| crystal | case | functional | remark | result |
|---|---|---|---|---|
| the aqueous oxidation of the Si-As bond of SiH2(OH)-AsH2 (a cluster model of arsenic-doped silicon) by ClO⁻ | 3 further explicit waters, etchant at 1 mol/L, one-step oxidation | r2SCAN-D4/SMD//B3LYP-D4 | this method missed its lab check; the change with temperature is unreliable; only the oxidant's O transfer was searched, and its Cl transfer may be much faster | log10 of the pseudo-first-order Eyring rate constant per bond in s⁻¹ at 80 °C and 1 mol/L etchant 6.5 |
| Si-Si cleavage reaction between F⁻(aq) and the Si(SiH3)(OH)2-SiH3 cluster model of silicon | extra explicit waters: 6, etchant: 1 M, mechanism: associative | r2SCAN-D4/SMD//B3LYP-D4 | this method missed its lab check; the change with temperature is unreliable | log10 of the pseudo-first-order Eyring rate constant per bond in s⁻¹ at 80 °C and 1 mol/L etchant 5.8 |
| the aqueous cleavage of the Si-C bond of Si(OH)2-CH2 in the ring Si(OH)2CH2(SiH2CH2) (a cluster model of SiC or SiCO) by HF | 3 further explicit waters, etchant at 1 mol/L, associative path | PBE0-D3(BJ)/SMD//B3LYP-D4 | this method missed its lab check; the change with temperature is unreliable | log10 of the pseudo-first-order Eyring rate constant per bond in s⁻¹ at 80 °C and 1 mol/L etchant -2.8 |
| the aqueous cleavage of the Si-N bond of Si(CH2SiH3)(OH)2-NHSiH3 (a cluster model of SiCN) by OH⁻ with N(CH3)4⁺ | 3 further explicit waters, etchant at 1 mol/L, its parts already together, associative path | ωB97M-V/C-PCM//B3LYP-D4 | this method missed its lab check; the change with temperature is unreliable; ωB97M-V's Si-N barriers are far below those from measured etch rates | log10 of the reaction rate per bond in 1/s from the Eyring equation at 80 °C with the preassociated etchant complex at 1 M 1.1 |